KCoS₂ (potassium cobalt sulfide) (R-3m, No. 166) by r2SCAN+rVV10 → crystallographic density D_x 3.73 g/cc, E_compound − E_competing phases 28 meV/atom, cohesive energy E_c 3.84 eV per atom
RaSeS (C2/m, No. 12) by r2SCAN+rVV10 → crystallographic density D_x 5.90 g/cc, cohesive energy E_c 4.04 eV per atom
CrB-type YSi by DFT (PBEsol) → crystallographic density D_x 4.61 g/cc, density of states at the Fermi energy 0.53 per eV per atom; vs experimental value: density = 4.53 g/cm³ (X-ray)
LiSrAlF₆ (lithium strontium aluminum fluoride) (P-31c, No. 163) by DFT (r2SCAN) → crystallographic density D_x 3.43 g/cc, E_compound − E_competing phases -5 meV/atom, cohesive energy E_c 5.23 eV per atom; vs experimental value: density = 3.45 g/cm³ (trigonal, 300 K)
K₃VO₄ (potassium vanadium oxide) (P2₁3, No. 198) by DFT (r2SCAN) → crystallographic density D_x 2.73 g/cc, E_compound − E_competing phases 17 meV/atom, cohesive energy E_c 4.68 eV per atom
PuNi3-type Co₃Gd by DFT (r2SCAN) → crystallographic density D_x 9.33 g/cc, E_compound − E_competing phases -2 meV/atom, cohesive energy E_c 4.63 eV per atom, density of states at the Fermi energy 0.78 per eV per atom; vs experimental value: density = 9.26 g/cm³
L21 VRu₂Ge by DFT (r2SCAN) → crystallographic density D_x 10.10 g/cc, E_compound − E_competing phases -76 meV/atom, cohesive energy E_c 5.71 eV per atom, density of states at the Fermi energy 0.65 per eV per atom
FeB-type LaSi by DFT (r2SCAN) → crystallographic density D_x 5.35 g/cc, cohesive energy E_c 5.10 eV per atom; vs experimental value: density = 5.386 g/cm³ (orthorhombic, X-ray density)
BaIrGa (P4/nmm) by DFT (r2SCAN) → crystallographic density D_x 8.17 g/cc, cohesive energy E_c 4.56 eV per atom, density of states at the Fermi energy 0.07 per eV per atom
Cu₂CdO₄ (copper cadmium oxide) (I4₁/amd, No. 141) by DFT (r2SCAN) → crystallographic density D_x 5.88 g/cc, E_compound − E_competing phases 76 meV/atom, cohesive energy E_c 3.68 eV per atom
CeTaC2 (Pmmn) by DFT (r2SCAN) → crystallographic density D_x 9.41 g/cc, E_compound − E_competing phases 94 meV/atom, cohesive energy E_c 7.25 eV per atom, density of states at the Fermi energy 0.86 per eV per atom
LiPbF3 (P4mm) by DFT (r2SCAN) → crystallographic density D_x 7.35 g/cc, cohesive energy E_c 4.20 eV per atom
YRuAl (Cmcm) by DFT (r2SCAN) → crystallographic density D_x 6.55 g/cc, E_compound − E_competing phases 27 meV/atom, cohesive energy E_c 5.25 eV per atom, density of states at the Fermi energy 0.88 per eV per atom
α-SnO (P4/nmm, No. 129) by DFT (r2SCAN) → crystallographic density D_x 6.25 g/cc, E_compound − E_competing phases 41 meV/atom, cohesive energy E_c 4.41 eV per atom; vs experimental value: density = 6.45 g/cm³ (tP4), cohesive energy = 833 kJ/mol (heats of formation)
intermetallic BaPt₂ (P6/mmm, No. 191) by DFT (PBE) → crystallographic density D_x 11.06 g/cc, cohesive energy E_c 5.07 eV per atom, density of states at the Fermi energy 0.16 per eV per atom
Ti₂CaO₄Cl₂ (I4/mmm, No. 139) by rev-vdW-DF2 → crystallographic density D_x 2.95 g/cc, E_compound − E_competing phases 184 meV/atom
Ba₄Al₂Zr₂O₁₁ (barium aluminum zirconium oxide) (P6₃/mmc, No. 194) by DFT (r2SCAN) → crystallographic density D_x 5.75 g/cc, cohesive energy E_c 6.44 eV per atom
HgZn₂F₆ (mercury zinc fluoride) (P-31m, No. 162) by r2SCAN+rVV10 → crystallographic density D_x 6.32 g/cc, E_compound − E_competing phases 31 meV/atom, cohesive energy E_c 3.29 eV per atom
intermetallic PrMg₂ (I4/mmm, No. 139) by DFT (r2SCAN) → crystallographic density D_x 3.84 g/cc, E_compound − E_competing phases 67 meV/atom, density of states at the Fermi energy 0.83 per eV per atom
Sr₈PN₃I₄ (R-3m, No. 166) by DFT (r2SCAN) → crystallographic density D_x 4.58 g/cc, E_compound − E_competing phases 41 meV/atom, cohesive energy E_c 3.68 eV per atom
Y₃BPI (P3m1, No. 156) by DFT (r2SCAN) → crystallographic density D_x 4.91 g/cc, E_compound − E_competing phases 154 meV/atom, cohesive energy E_c 4.92 eV per atom, density of states at the Fermi energy 0.34 per eV per atom
ordered GeTe₀.₂₅S₀.₇₅ (R3, No. 146) by DFT (r2SCAN) → crystallographic density D_x 4.28 g/cc, E_compound − E_competing phases 90 meV/atom, cohesive energy E_c 3.47 eV per atom
TlCuRh₂Se₄ (thallium copper rhodium selenide) (R3m, No. 160) by r2SCAN+rVV10 → crystallographic density D_x 8.01 g/cc, E_compound − E_competing phases 60 meV/atom, cohesive energy E_c 4.01 eV per atom
Na2ZrS3 (C2/m) by DFT (r2SCAN) → crystallographic density D_x 3.07 g/cc, cohesive energy E_c 4.50 eV per atom
intermetallic ErNi₂Sn (Fm-3m, No. 225) by DFT (r2SCAN) → crystallographic density D_x 10.30 g/cc, E_compound − E_competing phases 61 meV/atom, density of states at the Fermi energy 0.66 per eV per atom
intermetallic GdPt₂In (P6₃/mmc, No. 194) by DFT (r2SCAN) → crystallographic density D_x 13.42 g/cc, E_compound − E_competing phases -26 meV/atom, cohesive energy E_c 5.48 eV per atom, density of states at the Fermi energy 0.48 per eV per atom
AcRhN (P4/mmm) by DFT (r2SCAN) → crystallographic density D_x 9.74 g/cc, E_compound − E_competing phases 14 meV/atom, cohesive energy E_c 5.49 eV per atom, density of states at the Fermi energy 0.41 per eV per atom
PdPtSi₃ (palladium platinum silicide) (P6₃mc, No. 186) by DFT (r2SCAN) → crystallographic density D_x 8.06 g/cc, E_compound − E_competing phases 90 meV/atom, cohesive energy E_c 5.16 eV per atom, density of states at the Fermi energy 0.24 per eV per atom
tetragonal AgI by r2SCAN+rVV10 → crystallographic density D_x 6.27 g/cc, E_compound − E_competing phases -94 meV/atom, cohesive energy E_c 2.58 eV per atom; vs experimental value: AgI (phase not stated): cohesive energy = 109 kcal/mol, or 2.36 eV per atom (four-coordinate structure); AgI (α, hexagonal, P63mc): density = 5.683 g/cm³ (293 K)
Na₃AsS₄ (R3c, No. 161) by DFT (r2SCAN) → crystallographic density D_x 2.57 g/cc, E_compound − E_competing phases -29 meV/atom, cohesive energy E_c 3.16 eV per atom
Ba3Sc2O5S (P4/mmm) by DFT (PBEsol) → crystallographic density D_x 5.34 g/cc
YRh2Ge2 (I4/mmm) by DFT (r2SCAN) → crystallographic density D_x 8.40 g/cc, E_compound − E_competing phases -41 meV/atom, cohesive energy E_c 5.51 eV per atom, density of states at the Fermi energy 0.48 per eV per atom